Calculated properties

PBEsol+DMFT gives rhombohedral Hf2Mn3Fe [No. 166] a maximum long-time d-shell magnetic moment in the paramagnetic phase of 0.769 μB, a maximum short-time (τ = 0) d-shell moment of 2.155 μB and a quasiparticle mass enhancement of 1.792.